DFT results

Within GGA-PBEsol, S substituting for C in Nb4WCN4 [P3m1] (1 in 4) is found to have a density of states N(E) averaged over approximately E_F ± 0.4 eV of 0.192 states/eV per atom.
cubic LiMg2Ga (110) [Fm-3m] (film thickness 9.2 Å) was studied in GGA-PBEsol, where its electron work function equals 3.90 eV.
A Bi(Sn) center (site 2 of 2) in a sheet of Sn3SiS8 (1 in every 6 substituted) was studied in optB86b-vdW (remark: doubtful: it includes the strain energy of another functional's geometry), where its energy of substitution equals 1.27 eV.
Within MACE-MPA-0 (machine-learned potential), a neutral V(Zr) center in TiP-type ZrAs [P63/mmc] (32-atom supercell, As-rich conditions) is found to have a formation energy of 0.24 eV.
Within WC, rhombohedral GeSb2SeTe3 [R3m] (remark: doubtful: the gap is so narrow that the bands may be inverted) is found to have an average electron effective mass of 0.12 m0.
In2SeS [Pmn21] was studied in PET-OMat-S+D3(BJ) (machine-learned potential) (remark: doubtful: it relaxed to a cell whose proportions differ from the given one's by over 8%; without LO-TO splitting), where its highest-frequency Γ mode without LO–TO splitting equals 284 cm⁻¹.
A neutral V(Cr) center in orthorhombic CrCS [Pmn21] (24-atom supercell) was studied in GGA-PBEsol, where its avg. 1NN radial relaxation around the defect (+ outward, − inward) equals 0.228 Å and its maximum displacement of a host atom from its unrelaxed position equals 0.381 Å.
A neutral Ga(Ru) center in hexagonal Ru3Ga [P63/mmc] (24-atom supercell) was studied in GGA-PBEsol, where its density of states N(E) averaged over approximately E_F ± 0.4 eV equals 1.258 states/eV per atom.
cubic Ru3Pt [Pm-3m] was studied in PET-OMat-S (machine-learned potential), where its formation energy per atom equals 0.07 eV per atom.
Within PBEsol+D3, trigonal In2BAs3 (11-20) [P3m1] (film thickness 6.0 Å) is found to have a valence band maximum below the vacuum level of 4.49 eV.
Within DFT-LDA, a neutral V(Hf) center in B1 HfN (32-atom supercell) is found to have a density of states N(E) averaged over approximately E_F ± 0.4 eV of 0.285 states/eV per atom.
Within HSE06 hybrid DFT, theta-Al2O3 (100) (film thickness 17.4 Å) is found to have a calculated smallest direct gap of 6.157 eV. Experimentally, bulk Al2O3 (sapphire, R-3c) has a band gap of 9.0 eV (300 K).
A nanosheet of InGaSSe was studied in HSEsol (remark: doubtful), where its valence band maximum below the vacuum level equals 6.35 eV.
hexagonal SiGe (11-20) [P-6m2] (9.8 Å layer with hydrogen surface passivation) was studied in GGA-PBE, where its conduction band minimum below the vacuum level equals 3.33 eV.
Within HSE03, trigonal SnPbSSe (11-20) [P3m1] (film thickness 8.1 Å) (remark: doubtful: the cells may differ in a second way, such as a distortion that only some of them made, so their differences needn't come from the stated change) is found to have a calculated energy gap of 1.00 eV.
Within GGA-PBE, the (100) surface of LaSi2TaO8 [I-4m2] (3.5 Å film) is found to have a specific surface energy of 0.76 J m-2.